Computed values

Crystal  Symmetry  Theory  Remark  Result
SSeZn2  Pmc21  DFT (r2SCAN)  without LO-TO splitting  highest phonon wavenumber at q = 0 (without LO–TO splitting) 311 cm-1
NbSe  P63/mmc  DFT (r2SCAN)  -  cell volume per atom 17.8 Å³ per atom